| formula | symmetry | method | net magnetic moment μ [μB per atom] |
|---|---|---|---|
| Cs2PbTe2 | Cmc21 | GGA-PBE | 0.0 |
| TlFeF6 | R-3 | r²SCAN | 0.0 |